DFT results

ScVC [C2/m, No. 12] by r2SCAN -> calculated energy band gap 0.0 eV
Ti3NbGaGe7 [C2], (130) surface, slab: large by BEEF-vdW, on RPBE's structures -> H adsorption energy (BEEF-vdW) -0.18 eV, N adsorption energy (BEEF-vdW) -0.80 eV, E$_{ads}$(H) − E$_{ads}$(N) (BEEF-vdW) 0.62 eV
In7GaGe7O24(CO4) [P1] by r2SCAN -> density ρ 5.62 g/cm^3, decomposition energy ΔE$_{d}$ (compound minus competing phases) 54 meV atom⁻¹, E$_{coh}$ 4.78 eV/atom
ScGaHfSe4 [P21/m] by r2SCAN+rVV10 -> B$_{0}$ 32 GPa
Ca$_{3}$SnS$_{4}$ [Pm$\bar{3}$m, No. 221], (100) facet by r2SCAN -> E$_{surf}$ 0.4 J m-2
Lu$_{15}$Co$_{16}$Ni$_{17}$ [R$\bar{3}$m, No. 166] by r2SCAN (remark: the magnetic order is undecided) -> site magnetic moment (max.) 1.83 μ_B, magnetization 0.36 T, absolute spin polarisation at the Fermi level 34 %, energy of the lowest non-ferromagnetic order relative to the ferromagnetic state 0.0 meV per magnetic atom
hafnium pyrovanadate [R$\bar{3}$m, No. 166] by HSE06 -> calculated energy band gap 4.0 eV
Sc$_{5}$Ni$_{2}$Sn [I4/mcm, No. 140] by r2SCAN -> B$_{0}$ 75 GPa